Computed values

formula	space group	case	theory	remark	migration volume (positive if pressure raises the barrier) [Å^3]	dE_m/dε for in-plane biaxial strain, (110) plane (ε > 0 in tension, min. over orientations) [meV/%]	strain derivative of the migration barrier for biaxial strain in the (110) plane (tensile positive), maximum over orientations [meV/%]	min. dE_m/dε over orientations (uniaxial stress ∥ [100], tensile ε > 0) [meV/%]	largest (most positive) strain coefficient of the migration energy among orientations, under uniaxial tension along [100] [meV/%]
W (wolfram)	Im-3m, no. 229	V_W-mediated Sn_W diffusion, path: the lowest for long-range travel	PBEsol	this method missed its lab check	0.7	-84	75	-15	11